Simulation summary

We ran rev-vdW-DF2 on the band of the O-H stretch of OH bonded to Ga (one mode per cell) on amorphous InGaZnO4 slab bearing 6.9 OH per square nanometer of surface (cell area 1.2 nm²) (remark: such values missed their lab check in r2SCAN+rVV10; one small patch, and a learned potential made the glass) and found that its band position (harmonic approximation) is 3673 cm-1.
When the gas-phase reaction [ZnClBr]2 → 2 ZnClBr is calculated with CCSD(T)//PBE0-D3(BJ) (remark: not checked against measurements), the enthalpy of dissociation at 298 K is 90.6 kJ/mol.
We ran DFT (LDA) on Al0.75Sc0.25N (wurtzite), Ga content 8.33% of cation sites ((0001) film, εxx = εyy = +1%, single SQS cell (Al32Sc12Ga4N48), single ferroelectric domain) (remark: not checked against measurements) and found that its e33 is 2.69 C m⁻², its e31 is -0.73 C m⁻², its e15 is -0.24 C m⁻² and its e31,f is -2.40 C m⁻².
When decomposition of adsorbed Co(CH2CCH2)(CO)2 to adsorbed Co(CO)2 and adsorbed CH2CCH2 on the Co(0001) surface is calculated with harmonic transition-state theory on rev-vdW-DF2 (remark: this method missed its lab check on barriers), the base-10 logarithm of the forward reaction rate constant in s⁻¹ at 200 °C is 9.1, the base-10 logarithm of the forward reaction rate constant in s⁻¹ at 300 °C is 9.8 and the base-10 logarithm of the forward reaction rate constant in s⁻¹ at 400 °C is 10.3.
When the gas-phase reaction ZnH(NiPr2) → ZnH2 + iPrN=CMe2 is calculated with transition-state theory on PBE0-D3(BJ) (remark: not checked against measurements), the base-10 logarithm of the high-pressure limiting rate constant (in s⁻¹) at 200 °C is -4.4, the base-10 logarithm of the high-pressure limiting rate constant (in s⁻¹) at 300 °C is -1.3 and the base-10 logarithm of the high-pressure limiting rate constant (in s⁻¹) at 400 °C is 0.9.
We ran r2SCAN-D4//ωB97X-D3(BJ) on the gas-phase dissociation SiH2(NMe3) → SiH(NMe3) + H (remark: not checked against measurements) and found that its bond dissociation energy at 0 K is 3.17 eV.
We ran harmonic transition-state theory on RPBE//rev-vdW-DF2 on the reaction CH3OH* → CH3O* + H* on Al/Sc-terminated Al3Sc(111) and found that its base-10 logarithm of the forward reaction rate constant in s⁻¹ at 200 °C is 7.7, its base-10 logarithm of the forward reaction rate constant in s⁻¹ at 300 °C is 8.6, its base-10 logarithm of the forward reaction rate constant in s⁻¹ at 400 °C is 9.3, its 300 °C reverse rate constant per site at unit coverages, log10(k/s⁻¹) is 0.3 and its log10 of the reactive sticking coefficient at 300 °C is -3.9.
We ran r2SCAN-D4//ωB97X-D3(BJ) on gaseous AsH2(vinyl) (name: vinylarsine) (remark: not checked against measurements) and found that its vertical IE is 9.63 eV and its adiabatic ionisation energy is 8.67 eV.
When a V_O-H_i pair in beta-Ga2O3 (C2/m) (4-fold Ga-coordinated O site, mean distance 2.01 Å, total magnetic moment 0 μB for q = +3 and 1 μB for q = +2, metastable configuration for q = +2) is calculated with DFT (r2SCAN) (remark: one charge is never the lowest (negative U); the pair isn't bound at some charges; such values missed their lab check), the energy released on relaxing charge state +3 from the equilibrium geometry of charge state +2 to its own is 0.90 eV, the electron–phonon coupling strength (Huang–Rhys factor) in charge state +3, from the geometry of charge state +2 is 21, the energy of the effective phonon mode at charge +3, 1D configuration coordinate for the +3/+2 transition is 35 meV and the energy of the effective phonon mode at charge +2, 1D configuration coordinate for the +3/+2 transition is 29 meV.
We ran DFT (r2SCAN) on Ni on Rh's site next to a vacancy of Rh in Rh (Fm-3m) (in the lowest form on its migration path) and found that its local magnetic moment on the solute atom is 0.8 Bohr magnetons and its change in total magnetic moment due to the defect is 2.0 Bohr magnetons.
We ran ωB97M-V/SMD//B3LYP-D4 on the intermediate in the aqueous cleavage of the Si-Br bond of SiH3-Br by acid hydrolysis with H3O⁺ (3 further explicit waters, etchant at 1 mol/L, associative path; at this point: adduct) and found that its Wiberg bond index (WBI) for the Si-Br bond to the departing group is 0.53, its intrinsic atomic orbital partial charge on the central silicon atom is 0.81 e, its IAO charge q(Br) of the leaving atom is -0.55 e and its Wiberg bond index of the newly formed Si–O bond is 0.35.
When the reaction NH3(g) → NH2* + H* (dissociative adsorption) at the two atoms of the upper terrace's last dimer (bare Si and bare Si) on otherwise H-covered Si(001)-2×1 with rebonded SB steps (4.73 nm² cell) is calculated with r2SCAN+rVV10 (remark: not checked against measurements), the pre-reaction adsorption energy, negative when bound is -1.24 eV and the product energy referenced to the separated reactants is -2.33 eV.